Crystal  Space group  Case  Theory  Remark  Formation energy [eV]
ZnCu2Zr3  Fd-3m  neutral Zn_Zr, 24-atom simulation cell, with respect to the elemental phases  revTPSS  doubtful: it includes the strain energy of another functional's geometry  0.08
ordered Ge0.5Si0.5O2  Cmmm  neutral Ge_Si, 24-atom simulation cell, with respect to the elemental phases  PBE+D3(BJ)  doubtful: it includes the strain energy of another functional's geometry  3.05
BiGaInAg9  P3  neutral V_Ag (next to 8 Ag, 1 Bi, 1 Ga and 2 In), 36-atom simulation cell, with respect to the elemental phases  GGA-PBE  -  0.46
Sc2AsPO8  I-4m2  neutral O vacancy (next to 1 P), 48-atom cell, from the pure elements  GGA-PBE  -  4.47
ordered Ga0.5In0.5N  P3m1  neutral V_N (next to 1 Ga and 3 In), 36-atom simulation cell, with respect to the elemental phases  r²SCAN  -  1.89
A15 trivanadium silicide  -  neutral Si_V, 32-atom host supercell, Si-rich regime  r²SCAN  doubtful: it includes the strain energy of another functional's geometry  -0.74
TiZrHfN3  P3m1  neutral Hf_Ti, 24-atom simulation cell, with respect to the elemental phases  MACE-MPA-0 (machine-learned potential)  -  -0.14
Cd2BaSb2  P-3m1  neutral H_i, 30-atom simulation cell, with respect to the elemental phases  PBE+D3(BJ)  doubtful: it includes the strain energy of another functional's geometry  1.04
ordered In0.5Al0.5N  P3m1  neutral V_In, 36-atom simulation cell, with respect to the elemental phases  MACE-MPA-0 (machine-learned potential)  -  4.92
ordered Mg0.5Zn0.5Ga2O4  F-43m  neutral V_O (next to 3 Ga and 1 Mg), 28-atom simulation cell, with respect to the elemental phases  SevenNet-0 (machine-learned potential)  -  6.12
ordered Hf0.25Zr0.5Ti0.25N  Pmm2  neutral V_N (site 1 of 4), 32-atom simulation cell, with respect to the elemental phases  GGA-PBEsol  -  3.36
InBP2  R3m  neutral V_B, 28-atom simulation cell, with respect to the elemental phases  GGA-PBEsol  -  -1.31
Ga4B2P5Sb  P3m1  neutral V_Ga (site 1 of 4), 36-atom simulation cell, with respect to the elemental phases  GGA-PBE  -  1.99
GeIn2Te4  -  neutral Te vacancy (6-fold site) in a sheet, 28-atom cell, from the pure elements  LDA  doubtful: it includes the strain energy of another functional's geometry  1.34
ScLaH4  R-3m  neutral V_La, 24-atom simulation cell, with respect to the elemental phases  PET-OMat-S (machine-learned potential)  -  2.79
Cd5ZnSe3Te3  Cm  neutral Se-on-Te antisite (next to 3 Cd and 1 Zn), 36-atom cell, from the pure elements  LAK  doubtful: it includes the strain energy of another functional's geometry  -0.72
Cd2Zn3S3Te2  R3m  neutral Zn vacancy (site 2 of 3), 30-atom cell, from the pure elements  SevenNet-l3i5 (machine-learned potential)  -  2.53
ordered AlTa0.25Nb0.75O4  Immm  neutral V_Al (site 2 of 2), 24-atom simulation cell, with respect to the elemental phases  LAK  doubtful: it includes the strain energy of another functional's geometry  12.99
Al2Ga3InN6  P3m1  neutral V_Ga (site 2 of 3), 36-atom simulation cell, with respect to the elemental phases  GGA-PBEsol  doubtful: it includes the strain energy of another functional's geometry  7.71
AlIn5As6  Cm  neutral As_In (site 1 of 5), 36-atom simulation cell, with respect to the elemental phases  optB88-vdW  doubtful: it includes the strain energy of another functional's geometry  1.56
aluminium antimonide (AlSb)  P1  neutral Al_Sb (site 1 of 5), 30-atom host supercell, Sb-rich regime  GGA-PBE  doubtful: it includes the strain energy of another functional's geometry  0.08
InGaAsSb  R3m  neutral In vacancy, 28-atom cell, from the pure elements  GGA-PBE  doubtful: it includes the strain energy of another functional's geometry  2.38
Al4CuRu  R-3m  neutral V_Ru, 24-atom simulation cell, with respect to the elemental phases  GGA-PBE  doubtful: it includes the strain energy of another functional's geometry  1.48
V3NbO8  Cmmm  neutral v_O (site 3 of 3), 24-atom simulation cell, with respect to the elemental phases  r²SCAN  doubtful  3.77